First-principles data

## YSc2Pd3 (P4/mmm, tetragonal), +1.6% biaxial strain in the (001) plane
DFT-HSE06 results
density of states within about 0.2 eV of the Fermi energy: 0.472 states/eV per atom

## AuNCO (Pm, monoclinic)
rev-vdW-DF2 results
me*: 0.72 m_e